DFT results

## beta-Si3N4, P(Si) center, charge 0, spin 1/2, about C1 symmetry, nucleus: Si with 4 N at 1.73 to 1.79 Å, 2.59 Å from the atom with the most spin
HSE06 hybrid DFT results
remark: this charge is never the stable one
integrated spin magnetization in the atom's Voronoi volume: 0.112 electrons
site-projected net spin of p character (PAW sphere): 0.019 electrons
d contribution to the site's PAW-sphere spin magnetisation: 0.022 electrons

## diamond cubic Si (Fd-3m, no. 227), (Vac(Si) + As(Si)) complex, charge 0, spin 1/2, about Cs symmetry, nucleus: Si with 4 Si at 2.36 Å, 5.92 Å from the atom with the most spin, mean of 2 alike
HSE06 hybrid DFT results
integrated spin magnetization in the atom's Voronoi volume: 0.015 electrons
PAW-sphere s spin population of the atom: 0.001 electrons
site-projected net spin of p character (PAW sphere): 0.005 electrons